According to DFT (r2SCAN), GaAlN2 in P3m1 has a largest principal value of the lattice thermal conductivity tensor at 300 K calculated with the r²SCAN functional of 213.18 W/mK.